Calculated properties

* orthorhombic Hf$_3$P (Cmcm, #63), (010) slab, d$_{slab}$ = 5.1 Å: DFT-PBEsol specific surface energy 2.1 J/m²
* rhombohedral Y$_4$N$_3$ (R$\bar{3}$m, #166), (11$\bar{2}$0) slab, d$_{slab}$ = 8.6 Å: DFT-r2SCAN work function φ 2.9 eV
* trigonal HgSnSe (P3m1, #156): rSCAN (remark: doubtful: it includes the strain energy of another functional's geometry) formation energy from the elements -0.2 eV atom⁻¹
* tetragonal Zn$_2$OS (I$\bar{4}$2d, #122): DFT-PBEsol directionally averaged hole effective mass (harmonic mean) 0.423 m0, arithmetic mean of the Voigt and Reuss shear moduli 36.78 GPa, E$_{Hill}$ 98.95 GPa, elastic constant C$_{11}$ 131.7 GPa, elastic constant C$_{12}$ 91.67 GPa
* trigonal MnIr$_3$Al$_2$ (P$\bar{3}$m1, #164), (10$\bar{1}$0) slab, d$_{slab}$ = 3.7 Å: optB88-vdW work function φ 4.6 eV
* Cs2KCr3Te6 (C2/m): PBEsol+SOC net magnetization 0.8 μB per atom
* rhombohedral Cd$_3$ZnSTe$_3$ (R3m, #160): DFT-HSE06 formation energy from the elements -0.6 eV atom⁻¹
* tetragonal Ti$_3$CoPd$_2$ (P4/mmm, #123), neutral antisite titanium on the palladium sublattice, 24-atom supercell: DFT-r2SCAN (remark: doubtful: it relaxed to a cell whose proportions differ from the given one's by over 8%) average DOS within approximately ±0.4 eV of the Fermi level 0.917 states/eV per atom, spin polarization P close to the Fermi level 22.13 %, total magnetization of the cell 9.708 μB, max. atomic spin moment m$_s$ 1.490 μB
* orthorhombic Mg$_2$Y$_2$Cu (Ibam, #72), (100) slab, d$_{slab}$ = 12.7 Å: DFT-PBEsol work function φ 3.0 eV
* rhombohedral CaY$_2$Cu$_2$Al$_7$ (R$\bar{3}$m, #166), substitutional gallium impurity at the aluminum site (6-fold site), site fraction 1/28: DFT-PBEsol average DOS within approximately ±0.4 eV of the Fermi level 0.406 states/eV per atom
* tetragonal Ca$_2$LaAlN (P4/mmm, #123), neutral calcium-site vacancy, vs. pure elements, 30 atoms/cell: DFT-HSE06 (remark: doubtful: it includes the strain energy of another functional's geometry) E$_{form}$ 2.5 eV
* TiRh3 (Pm-3m): SCAN average DOS within approximately ±0.4 eV of the Fermi level 0.849 states/eV per atom
* rutile RuO$_2$, substitutional erbium impurity at the ruthenium site, site fraction 1/8: DFT-PBEsol ΔE$_{sub}$ -5.0 eV
* rhombohedral CsCeS$_2$ (R$\bar{3}$m, #166), substitutional selenium impurity at the sulfur site, site fraction 1/14: PBE0 (remark: doubtful) theoretical largest eigenvalue gap in the neighborhood of the Fermi level 3.115 eV
* tetragonal Nb$_2$Rh (I4/mcm, #140), (100) slab, d$_{slab}$ = 6.2 Å: SCAN+rVV10 (remark: doubtful: it includes the strain energy of another functional's geometry) specific surface energy 2.8 J/m²
* monoclinic GaAlP$_2$ (P2$_1$/m, #11), (001) slab, d$_{slab}$ = 19.3 Å: DFT-PBEsol electron affinity (EA) 4.1 eV
* tetragonal SrAg$_2$GaGe (I4mm, #107), substitutional lead impurity at the silver site, site fraction 1/10: DFT-r2SCAN ΔE$_{sub}$ 0.1 eV
* tetragonal ZrTi$_2$Pt$_9$ (P4/mmm, #123), neutral antisite platinum on the titanium sublattice, vs. pure elements, 24 atoms/cell: DFT-r2SCAN E$_{form}$ 3.4 eV
* Ca2Au4Zn3Ga (C222), Ag substituting for Au (site 3 of 3), 1 in 12: MACE-MPA-0 (machine-learned potential) ΔE$_{sub}$ 0.8 eV
* Ce$_2$S$_3$, (001)-cut slab, roughly 8 angstroms thick: DFT-HSE06 (remark: doubtful) electron affinity (EA) 3.4 eV
* epsilon-InSe, substitutional yttrium impurity at the indium site (site 2 of 2), site fraction 1/16: r2SCAN+D3(BJ) ΔE$_{sub}$ -1.5 eV
* tetragonal Nb$_2$Ga (I4/mmm, #139): LAK average DOS within approximately ±0.4 eV of the Fermi level 0.817 states/eV per atom
* trigonal Ru$_2$Rh (P$\bar{3}$m1, #164): DFT-PBEsol average DOS within approximately ±0.2 eV of the Fermi level 0.975 states/eV per atom
* PdNi, (001)-cut slab, film thickness ~9 Å, {311}-oriented with respect to the parent cubic axes, Pt in place of the outermost Pd: DFT (LDA) net magnetization 0.5 μB per atom